Computed values

AuCuF6 (P21/c) by PET-MAD-S 1.6 (machine-learned potential) -> V/N 14 Å³ per atom
AlIn2Ga3PAs5 (R3) by PET-OMat-S (machine-learned potential) -> V/N 25 Å³ per atom